Calculated properties

1. zinc-blende Ge₀.₅Si₀.₅, point defect Oᵢ: DD-RSH-CAM distance between O and its nearest neighbor Si in the 0 charge state 1.59 Å